DFT results

* an isolated pair of neutral Ar and Pd atoms, lowest electronic state found, the interaction energy over the bare nuclei's repulsion: scalar-relativistic r²SCAN (remark: not checked against measurements) screening function of the repulsive pair potential at 1.2 Å 0.00470, screening function of the repulsive pair potential at 1.3 Å 0.00330, screening function of the repulsive pair potential at 1.4 Å 0.00228, screening function of the repulsive pair potential at 1.5 Å 0.00154, screening function of the repulsive pair potential at 1.6 Å 0.00101, screening function of the repulsive pair potential at 1.8 Å 0.000388
* Ru(0001) with a quarter monolayer of atomic oxygen adsorbed at hcp hollows in a (2×2) arrangement, Si atom (bonded to C and 3 Cl) of intact adsorbed Si(nPr)Cl3, coverage 0.99 per nm²: r²SCAN+rVV10 (remark: at best metastable, as a reacted form is lower) Si–C bond length 1.85 angstrom, smallest bonded Si–Cl distance 2.03 angstrom, longest Si–Cl bond length 2.11 angstrom, vertical position with respect to the top non-H surface atom prior to adsorption 2.7 angstrom